- CrNb2CN2 in I4/mmm: PBEsol+SOC theoretical E_gap 0.0 eV
- Rh2Cu3 in R-3m: PBEsol (remark: without LO-TO splitting) highest Γ-point phonon frequency 259 1/cm